Calculated properties

formula; space group; system; theory; remark; result
Nb6Si2B; P-62m; -; PBE; -; volume per atom 15.7 Å³ per atom
tetragonal Li3Mg2Ru10Si5; No. 139; -; r²SCAN; -; formation energy -0.34 eV atom⁻¹
Chevrel-phase YMo6S8; -; -; r²SCAN; -; magnetization M 0.00 Bohr magnetons per atom
monoclinic MnF3; No. 15; element: Mn; r2SCAN+U+V; -; "mean Hubbard parameter U from r2SCAN linear-response calculations 6.17 eV; mean extended Hubbard parameter V for metal–ligand pairs (r2SCAN, linear response) 1.42 eV"
tetragonal BaMnON; No. 129; -; r²SCAN; -; "maximum local magnetic moment 3.21 μB; saturation magnetization 0.00 T; ferromagnetic stabilization energy relative to the lowest competing magnetic order -101.8 meV per magnetic atom"
monoclinic BeHCl; No. 14; start: r²SCAN; G0W0 from r2SCAN; -; "G0W0-corrected r2SCAN minimum direct band gap 8.74 eV; offset of the smallest direct gap above the band gap in G0W0 starting from r2SCAN 0.00 eV"
rhombohedral Ti7F27; No. 148; -; r2SCAN+U; the magnetic order is undecided; magnetization M 0.03 Bohr magnetons per atom
orthorhombic La2RhO4; No. 64; -; r²SCAN; -; "current spin polarization along the optimal direction 0.0 %; maximum altermagnetic splitting ΔE_max 0.00 eV; average altermagnetic (AM) splitting of opposite-spin bands 0.000 eV; stabilization energy of the best altermagnetic state over the best non-altermagnetic state -6.0 meV per magnetic atom"